{"compound": "MgAs2Te2Se2", "space_group": "Pnma", "method": "Boltzmann equation in r2SCAN+rVV10", "wave-like tunneling fraction of the lattice thermal conductivity at 300 K from the Boltzmann transport equation with r2SCAN [%]": 7.43, "ratio of maximum to minimum directional lattice thermal conductivity at 300 K from the Boltzmann transport equation with the r2SCAN functional": 6.10, "lowest directional κ_L at 300 K (r2SCAN, phonon BTE) [W m-1 K-1]": 0.56, "average phonon linewidth-to-frequency ratio at 300 K from the Boltzmann transport equation with r2SCAN [%]": 2.50, "average lattice thermal conductivity at 300 K from the Boltzmann transport equation with r2SCAN [W m-1 K-1]": 1.57}
{"compound": "Rh5Si3", "space_group": "Pbam", "system": "(1 1 0) face", "method": "r2SCAN", "γ_surf [J/m^2]": 2.03}
{"compound": "Ni4BeSi", "space_group": "P4/mmm", "method": "r2SCAN", "magnetic moment [μB per atom]": 0.00}
{"compound": "Ti3Zn4Al5", "space_group": "Pmmm", "method": "r2SCAN", "volume [A^3/atom]": 14.9}
{"compound": "CaAlSiO4F", "space_group": "C2/c", "method": "r2SCAN", "shear modulus [GPa]": 83, "tensile modulus [GPa]": 207}
{"compound": "delafossite CuAlO2", "space_group": "R-3m", "system": "temperature: 300, grain: 20", "method": "r2SCAN", "κ_L along the highest-κ direction at 300 K (r2SCAN, BTE) [W m-1 K-1]": 73.94, "r2SCAN-BTE orientationally averaged lattice thermal conductivity at 300 K in the isotopically pure limit [W m-1 K-1]": 63.01, "four-phonon scattering fraction for heat-carrying modes at 300 K from the Boltzmann transport equation with r2SCAN [%]": 10.0, "Λ_50 at 300 K (phonon BTE, r2SCAN) [nm]": 83.6, "lattice thermal conductivity along the a axis at 300 K from the Boltzmann transport equation with r2SCAN [W m-1 K-1]": 56.17, "lattice contribution to the thermal conductivity along b at 300 K (Boltzmann transport, r2SCAN meta-GGA) [W m-1 K-1]": 56.17, "observed": "thermal conductivity = 3.5 W/(m K) (delafossite, 298 K, bulk material)"}
{"compound": "YScZr2N4", "space_group": "R-3m", "method": "r2SCAN", "theoretical density [g cm⁻³]": 6.22, "formation energy ΔE_cp relative to the most competing phases [meV atom⁻¹]": 16, "electronic DOS g(E_F) [per eV per atom]": 0.24}
{"compound": "ZnSi2Se", "space_group": "R3m", "system": "(11-20) face", "method": "r2SCAN", "ionisation energy [eV]": 5.10}
{"compound": "LaSnF", "space_group": "P4/nmm", "system": "(1 0 1) face", "method": "r2SCAN", "work function [eV]": 3.37}
{"compound": "RbNa2PO4", "space_group": "Pmn2_1", "method": "r2SCAN", "B_0 [GPa]": 49}
{"compound": "Li2MnSi2O6", "space_group": "Fdd2", "method": "r2SCAN+U, quasi-harmonic to first order", "orientation-averaged CLTE at 300 K calculated with r²SCAN+U [ppm/K]": 8.0, "mean linear thermal expansion coefficient from 300 to 1000 K calculated with r2SCAN+U [ppm/K]": 10.5, "mode-averaged Gruneisen parameter ⟨γ⟩ at T = 300 K calculated with r²SCAN+U": 0.73, "(∂p/∂T)_V (300 K, r2SCAN+U) [MPa/K]": 1.72}
{"compound": "MgTi2N3", "space_group": "P-3m1", "method": "r2SCAN", "E_f [eV per atom]": -1.71}
{"compound": "MoO3", "space_group": "Pbcn", "method": "MPB, on r2SCAN with the gap of HSE06", "shortest anomalous-dispersion wavelength λ_min of a waveguide [nm]": 782}
{"compound": "BaSr4O5", "space_group": "C2/m", "method": "Boltzmann equation in r2SCAN", "wave-like tunneling fraction of the lattice thermal conductivity at 300 K from the Boltzmann transport equation with r2SCAN [%]": 8.64, "ratio of maximum to minimum directional lattice thermal conductivity at 300 K from the Boltzmann transport equation with the r2SCAN functional": 1.55, "lowest directional κ_L at 300 K (r2SCAN, phonon BTE) [W m-1 K-1]": 3.22, "mean relative phonon linewidth at 300 K (r2SCAN) [%]": 3.8, "orientationally averaged κ_lat at 300 K from r2SCAN [W m-1 K-1]": 4.15}
{"compound": "Ba6Y2Al4O15", "space_group": "P2/c", "method": "r2SCAN", "theoretical density [g cm⁻³]": 5.27, "formation energy ΔE_cp relative to the most competing phases [meV atom⁻¹]": -16, "cohesive energy of the solid [eV per atom]": 6.19, "observed": "Ba6Y2Al4O15 (phase not stated): density = 5.29 g/cm³ (theoretical full density)"}
{"compound": "CdIn3SnP5", "space_group": "C222_1", "system": "(4 0 1) face", "method": "r2SCAN+rVV10", "γ_surf [J/m^2]": 0.91}
{"compound": "MgBe3S4", "space_group": "Pmn2_1", "method": "r2SCAN+rVV10", "calculated minimum direct band gap [eV]": 4.53}
{"compound": "MgSiO3 post-perovskite", "method": "r2SCAN", "B_0 [GPa]": 225, "observed": "bulk modulus = 205.4 GPa (post-perovskite, zero-pressure value from equation-of-state fit to high-pressure data, laser-heated diamond anvil cell)"}
{"compound": "Ca4YScN4", "space_group": "P3m1", "method": "r2SCAN", "E_f [eV per atom]": -1.31}
{"compound": "HfTi2Nb4Mo", "space_group": "R-3m", "method": "PBEsol", "B_0 [GPa]": 159}
{"compound": "Y2O2Te", "space_group": "C2/c", "system": "temperature: 300", "method": "Boltzmann equation in the hybrid HSE06", "orientationally averaged κ_ph at T = 300 K from the BTE with HSE06 force constants [W m-1 K-1]": 5.14, "lowest principal lattice thermal conductivity κ_lat at T = 300 K with the HSE06 hybrid functional [W m-1 K-1]": 2.51, "κ_L,max/κ_L,min (HSE06, 300 K)": 2.7, "mode-averaged phonon linewidth normalized by frequency at 300 K with the HSE06 hybrid functional [%]": 1.8, "coherence fraction κ_C/κ_L at 300 K (HSE06, BTE) [%]": 4.50}
{"compound": "KCu4Te2S", "space_group": "P4/mmm", "system": "(1 0 2) face", "method": "PBEsol", "γ_surf [J/m^2]": 0.22}
{"compound": "YScTe2Se2", "space_group": "P-1", "system": "temperature: 300", "method": "Boltzmann equation in PET-MAD, on a structure that the potential relaxed and DFT didn't", "ratio of coherences' conductivity κ_C to total lattice thermal conductivity at 300 K (Boltzmann equation, machine-learned force field) [%]": 18.09, "fraction of the scattering of heat-carrying phonons arising from four-phonon (4ph) processes at 300 K in a Boltzmann transport calculation with a machine learning interatomic potential (MLIP) [%]": 9.9, "mean free path above which phonons carry half of the heat at 300 K (Boltzmann transport, machine-learned potential) [nm]": 9.5, "κ_L along a at 300 K (MLIP, BTE) [W m-1 K-1]": 0.95, "BTE-calculated LTC along the b axis at 300 K using a machine-learning force field (MLFF) [W m-1 K-1]": 0.97, "c-axis κ_lat at 300 K from Boltzmann transport with a machine-learned force field [W m-1 K-1]": 0.93}
{"compound": "Sc2Zr6TiC9", "space_group": "P-31m", "system": "spin-orbit: if heavy", "method": "phonons alone in r2SCAN, at 300 K", "intrinsic (phonon-limited) resistivity ρ at 300 K [micro-ohm cm]": 12.10, "r2SCAN electron mean free path at 300 K, including any spin-orbit correction [nm]": 13.1}